Computed values

tetragonal Zr-Fe-Pt compound ZrFePt2 in No. 123 was studied in r²SCAN, where its avg. Bader vol. (Zr) equals 11.9 Å^3, its avg. Bader vol. (Fe) equals 11.9 Å^3 and its avg. Bader vol. (Pt) equals 19.4 Å^3.

monoclinic CdN2H6I2 in No. 12 was studied in r2SCAN+rVV10, where its avg. Bader vol. (Cd) equals 17.5 Å^3, its avg. Bader vol. (N) equals 16.5 Å^3, its avg. Bader vol. (H) equals 4.2 Å^3 and its avg. Bader vol. (I) equals 48.9 Å^3.